crystal & system & functional & remark & result \\
\hline
amorphous SiO2 surface with an OH density of 4.1 nm⁻² & hydridodimethylaluminium adsorbed, 1.45 nm² surface unit cell & r2SCAN+rVV10 & not checked against measurements; one patch of a glass that a learned potential made; the slab has a lower form & adsorption energy of the intact molecule, negative when bound -1.38 eV \\
amorphous HfO2 surface with an OH density of 6.7 nm⁻² & diethylzinc adsorbed on a full inhibitor layer of butanethiol (bound by BuSH + OH* → C4H9S* + H2O; 3.3 per nm²), less one molecule per cell,, 1.19 nm² surface unit cell & transition-state theory on rev-vdW-DF2//r2SCAN+rVV10 & not checked against measurements; one patch of a glass that a learned potential made; with estimated vibrations & Ea(molecular desorption, 250 °C) in the Arrhenius rate law 0.44 eV; log10 of the rate constant for non-dissociative desorption in s⁻¹ at 150 °C 11.8; log10 of the rate constant for non-dissociative desorption in s⁻¹ at 250 °C 12.8 \\
bare Mo(110) & reaction MoO2Cl2 → MoO2Cl* + Cl* at a full inhibitor layer of octylphosphonic acid (bound by OctPO3H2 → PC8H18O3* + ½ H2; 5.9 per nm²), 1.54 nm² cell, gas at 10 Pa & transition-state theory on r2SCAN+rVV10 & not checked against measurements; from a constrained structure, not a true saddle; its electronic state is in doubt; the final products' energy is unknown; the inhibitors move aside, over an unknown barrier; the top may be a constrained point on the way into the layer; with estimated vibrations & log10(net TOF / s⁻¹) at 250 °C, without competing reactions -57.4; log10(net TOF / s⁻¹) at 400 °C, without competing reactions -44.8; log10(net TOF / s⁻¹) at 550 °C, without competing reactions -36.7 \\
NiSi(010) without adsorbates, in the Pnma convention that takes b as the shortest axis & reaction Hf(NMe2)4 → Hf(NMe2)3* + NMe2* (Hf(NMe2)4 = tetrakis(dimethylamido)hafnium) at a full inhibitor layer of aniline (bound by aniline → C6H6N* + H*; 2.7 per nm²), 1.13 nm² surface unit cell & r2SCAN+rVV10 & not checked against measurements; the slab has a lower form & ΔEr for forming the adsorbed products from the non-interacting reactants 1.38 eV \\
bare TiC(100) surface & reaction Ru(dmbd)(CO)3 → C9H9O3Ru* + H* (by C-H scission; Ru(dmbd)(CO)3 = tricarbonyl(2,3-dimethylbutadiene)ruthenium), 1.21 nm² surface unit cell & RPBE//r2SCAN+rVV10 & not checked against measurements & adsorbed-product state energy with respect to the isolated reactants (with annealing of the surface) 1.58 eV \\
bare W(110) slab & reaction C8H10N* + H2 → PhNMe2 + H* at a full inhibitor layer of N,N-dimethylaniline (bound by PhNMe2 → C8H10N* + ½ H2; 2.0 per nm²), 1.48 nm² surface unit cell & optB88-vdW//r2SCAN+rVV10 & r2SCAN+rVV10 missed its lab check on layers' densities and losses; other bonds change too & ΔEr for forming the adsorbed products from the non-interacting reactants -1.10 eV; reaction energy to the fully separated products, referenced to the separated reactants 1.50 eV; desorption energy E_des of the gas-phase product 2.60 eV \\
amorphous WO3 with 4.1 OH per nm² (a model of tungsten's native oxide) & reaction O-H* + MoO2Cl2 → O-MoO2Cl* + HCl at a full inhibitor layer of trimethoxy(propyl)silane (bound by Si(nPr)(OMe)3 + H* → SiC5H13O2* + CH4O; 2.0 per nm²), 1.46 nm² cell, gas at 10 Pa & transition-state theory on rev-vdW-DF2//r2SCAN+rVV10 & not checked against measurements; from a constrained structure, not a true saddle; one patch of a glass that a learned potential made; with estimated vibrations & Arrhenius activation energy of the surface reaction starting from the adsorbed state at 400 °C 1.22 eV; log10 of the forward rate constant from the adsorbed state (s⁻¹) at 400 °C 4.1; log10 of the reaction probability per impingement at T = 400 °C -10.0 \\
bare Ru(0001) slab & reaction Ru(tmm)(CO)3 → Ru(tmm)(CO)2* + CO* (Ru(tmm)(CO)3 = tricarbonyl(trimethylenemethane)ruthenium) at a full inhibitor layer of 1,2-ethanedithiol (bound by ethanedithiol → C2H5S2* + ½ H2; 3.2 per nm²), less one molecule per cell,, 1.57 nm² surface unit cell & r2SCAN+rVV10 & an unconfirmed saddle; other bonds change too & Bader atomic charge of the C atom taking part in the reaction, at the transition state 0.51 e \\
Si0.5Ge0.5(100), with OH on each dimer's Si and H on its Ge, on alternate sides of the row & MoO2Cl2 adsorbed on a full inhibitor layer of (dimethylamino)trimethylsilane (bound by SiMe3(NMe2) + H* → SiC3H9* + C2H7N; 3.3 per nm²), less one molecule per cell,, 1.22 nm² cell & transition-state theory on r2SCAN+rVV10 & not checked against measurements; one random arrangement of the alloy; with estimated vibrations & Ea(molecular desorption, 400 °C) in the Arrhenius rate law 0.83 eV; log10(A_des / s⁻¹) for molecular desorption at 400 °C 17.9; log10 of the rate constant for non-dissociative desorption in s⁻¹ at 250 °C 9.9; log10 of the rate constant for non-dissociative desorption in s⁻¹ at 400 °C 11.7; log10 of the rate constant for non-dissociative desorption in s⁻¹ at 550 °C 12.8 \\
amorphous Al2O3 with 7.2 OH per nm² & reaction butanal → butanal* (bound by its C and its O, with one of the surface's OH pulled off it and onto the C in the product's settled form), 1.11 nm² cell & optB88-vdW//r2SCAN+rVV10 & r2SCAN+rVV10 missed its lab check on barriers; one patch of a glass that a learned potential made; the slab has a lower form & ETS relative to the separated reactants 0.26 eV \\
hydroxylated (0001) face of hexagonal wurtzite ZnO with OH in bridging positions at 5.6 groups per nm² & Mo(CO)6 adsorbed, 1.08 nm² surface unit cell, gas-phase pressure of 10 Pa & transition-state theory on rev-vdW-DF2//r2SCAN+rVV10 & not checked against measurements; the polar slab has an unscreened field & log10 θ_mol,eq (fractional, non-reactive) at 250 °C -10.7 \\
amorphous MoO3 with 4.1 OH per nm² (a model of molybdenum's native oxide) & reaction O-H* + Ru(PhEt)(Et-chd) → O-Ru(Et-chd)(PhEt·H)* (Ru(PhEt)(Et-chd) = (1-ethyl-1,4-cyclohexadiene)(ethylbenzene)ruthenium), 1.46 nm² cell & r2SCAN+rVV10 & one patch of a glass that a learned potential made & r(H–C) for the bond formed, product structure 1.10 Å; r(Ru–O) for the bond formed, product structure 1.99 Å \\
clean c-TaN(100), distorted & MoOF4 adsorbed, 1.54 nm² surface unit cell & transition-state theory on r2SCAN+rVV10 & not checked against measurements; a structure isn't fully relaxed; the ideal slab's distortion is peculiar to this cell & Ea(molecular desorption, 250 °C) in the Arrhenius rate law 6.46 eV; log10(A_des / s⁻¹) for molecular desorption at 250 °C 19.0; log10 of the rate constant for non-dissociative desorption in s⁻¹ at 150 °C -58.1; log10 of the rate constant for non-dissociative desorption in s⁻¹ at 250 °C -43.3; log10 of the rate constant for non-dissociative desorption in s⁻¹ at 350 °C -33.3; log10 of the rate constant for non-dissociative desorption in s⁻¹ at 450 °C -26.1 \\
bare TiN(100) surface & reaction [C4H9S]* + AlHMe2 → Me* + [C4H9S]AlHMe (AlHMe2 = hydridodimethylaluminium) at a full inhibitor layer of butanethiol (bound by BuSH → C4H9S* + ½ H2; 5.6 per nm²), less one molecule per cell,, 1.78 nm² surface unit cell & optB88-vdW//r2SCAN+rVV10 & not checked against measurements; from a constrained structure, not a true saddle; other bonds change too; the products lie above the transition state; the reference layer relaxed to a lower form; the top may be a constrained point on the way into the layer & ETS relative to the separated reactants 0.21 eV \\
(2×1)-reconstructed Si(100) with each dimer capped by one OH and one H (OH groups all on the same side of the row) & reaction O-H* + Ru(tmm)(CO)3 → O-Ru(CO)3(tmm·H)* (Ru(tmm)(CO)3 = tricarbonyl(trimethylenemethane)ruthenium), 1.18 nm² surface unit cell, gas-phase pressure of 10 Pa & transition-state theory on r2SCAN+rVV10 & this method missed its lab check on sticking probabilities; the product can fall back, so it assumes a further step that takes 1 s & log10(net TOF / s⁻¹) at 150 °C, without competing reactions -8.2; log10(net TOF / s⁻¹) at 250 °C, without competing reactions -9.2; log10(net TOF / s⁻¹) at 350 °C, without competing reactions -10.0; log10(net TOF / s⁻¹) at 450 °C, without competing reactions -10.5 \\
bare Pt(111) slab & reaction Ru(acac)2(CO)2 → Ru(acac)2(CO)* + CO* (Ru(acac)2(CO)2 = bis(acetylacetonato)dicarbonylruthenium), 1.67 nm² surface unit cell, gas-phase pressure of 10 Pa & transition-state theory on rev-vdW-DF2//r2SCAN+rVV10 & this method missed its lab check on sticking probabilities; its electronic state is in doubt; the adsorbed molecule has a nearly broken bond; the product can fall back, so it assumes a further step that takes 1 s; with estimated vibrations & log10(net TOF / s⁻¹) at 150 °C, without competing reactions 2.4; log10(net TOF / s⁻¹) at 250 °C, without competing reactions 3.7; log10(net TOF / s⁻¹) at 350 °C, without competing reactions 3.2; log10(net TOF / s⁻¹) at 450 °C, without competing reactions 1.7 \\